DFT results

the intermediate in the aqueous cleavage of the Si-H bond of SiH(SiH3)(OH)-H (a cluster model of silicon) by HF2⁻ (3 further explicit waters, etchant at 1 mol/L, associative path; at this point: adduct) was studied in B3LYP-D4/C-PCM, where its length of the Si–H bond to the leaving group equals 1.486 Å, its silicon–fluorine distance in the new bond equals 1.866 Å and its angle θ between the newly formed bond and the bond to the leaving group (LG) equals 88 deg.
Within B3LYP-D4/C-PCM, the transition state in the aqueous cleavage of the Si-H bond of SiH2(CH3)-H (a cluster model of hydrogen-rich SiC or SiCO) by HF (3 further explicit waters, etchant at 1 mol/L, direct path with no adduct; at this point: Si-F forms, Si-H breaks and 4 H transfers) is found to have a length of the Si–H bond to the leaving group of 1.622 Å, a magnitude of the imaginary frequency ν‡ of 244 cm⁻¹, a Si-F distance (forming bond) of 1.855 Å and an angle between the incoming and leaving groups at the reaction center of 172 deg.
Within B3LYP-D4/C-PCM, the first intermediate in the aqueous cleavage of the Si-H bond of SiH(CH3)2-H (a cluster model of hydrogen-rich SiC or SiCO) by OH⁻ (3 further explicit waters, etchant at 1 mol/L, associative path; at this point: adduct) is found to have a length of the Si–H bond to the leaving group of 1.584 Å, a silicon–oxygen distance in the new bond of 2.021 Å and an angle θ between the newly formed bond and the bond to the leaving group (LG) of 175 deg.
the intermediate in the aqueous cleavage of the Si-H bond of Si(OSiH3)2(SiH3)-H (a cluster model of silicon's native oxide) by HF with H3O⁺ (3 further explicit waters, etchant at 1 mol/L, its parts already together, associative path; at this point: adduct) was studied in B3LYP-D4/C-PCM, where its length of the Si–H bond to the leaving group equals 1.487 Å, its silicon–fluorine distance in the new bond equals 1.751 Å and its angle θ between the newly formed bond and the bond to the leaving group (LG) equals 90 deg.
the transition state of the gas-phase oxidative addition Ir(EtCp)(CO) + SiH4 → IrH(EtCp)(SiH3)(CO) (along the triplet reaction coordinate) was studied in ωB97X-D3(BJ), where its r(Si–H) for the bond being broken equals 1.57 Å, its Si-H Mayer bond order (breaking bond) equals 0.73, its Ir-Si distance (forming bond) equals 2.69 Å, its Mayer's bond order for the nascent iridium-silicon bond equals 0.39, its Ir-H distance (forming bond) equals 1.87 Å and its Mayer's bond order for the nascent iridium-hydrogen bond equals 0.23.
the second transition state in the aqueous oxidation of the Si-H bond of Si(SiH3)2(OH)-H (a cluster model of silicon) by H2O2 with HF (3 further explicit waters, etchant at 1 mol/L, its parts already together, multistep oxidation; at this point: H-O forms, Si-H breaks, O-O breaks and 3 H transfers) was studied in B3LYP-D4/C-PCM, where its length of the Si–H bond to the leaving group equals 1.601 Å and its magnitude of the imaginary frequency ν‡ equals 685 cm⁻¹.
Within B3LYP-D4/C-PCM, the first transition state in the aqueous oxidation of the Si-H bond of Si(OH)-H on an edge of a ten-atom cage cut from silicon and capped with H, as on a (100) face (a cluster model of silicon) by H2O2 with F⁻ (3 further explicit waters, etchant at 1 mol/L, its parts already together, multistep oxidation; at this point: Si-O forms and H transfer) is found to have a length of the Si–H bond to the leaving group of 1.488 Å, a magnitude of the imaginary frequency ν‡ of 189 cm⁻¹, a Si-O distance (forming bond) of 2.037 Å and an angle between the incoming and leaving groups at the reaction center of 83 deg.
Within ωB97X-D3(BJ), the transition state of the gas-phase silylation MoHCp(CO)3 + Si2H6 → Mo(SiH3)Cp(CO)3 + SiH4 (singlet path) is found to have a Si-H distance (forming bond) of 1.61 Å and a Mayer's bond order for the nascent silicon-hydrogen bond of 0.49.
the reaction of gaseous SiH(N(CH3)2)3 with Si2H6 to give SiH2(N(CH3)2)2 and CH3N(CH3)SiH2SiH3 was studied in ωB97X-D3(BJ), where its r_Si–H (new bond in product 1) equals 1.49 Å, its Mayer bond order of the first product's new silicon–hydrogen bond equals 0.94, its charge on Si in the first product from Hirshfeld population analysis equals 0.38 e, its length of the newly formed Si–N bond in the second product equals 1.72 Å, its Mayer bond order of the second product's new silicon–nitrogen bond equals 1.12 and its Hirshfeld atomic charge of silicon at the reaction centre in the second product equals 0.26 e.
Within ωB97X-D3(BJ), SiH2I2 + Al(CH3)2Cl → SiHClI2 + AlH(CH3)2 (gas-phase ligand exchange) is found to have a d(Si-H) for the reacting bond of reactant 1 of 1.48 Å, a Si-H Mayer BO (reacting bond, reactant 1) of 0.94, an atomic charge of Si in the first reactant from Hirshfeld population analysis of 0.24 e, an Al–Cl interatomic distance for the bond undergoing reaction in the second reactant of 2.11 Å, a Mayer bond index for the Al-Cl bond that reacts in the second reactant of 1.14 and a q_Hirshfeld(Al) in reactant 2 of 0.58 e.
the second intermediate in the aqueous cleavage of the Si-H bond of SiH(NH2)2-H (a cluster model of hydrogen-rich nitride or polysilazane) by HF (3 further explicit waters, etchant at 1 mol/L, associative path; at this point: adduct) was studied in B3LYP-D4/C-PCM, where its length of the Si–H bond to the leaving group equals 1.512 Å.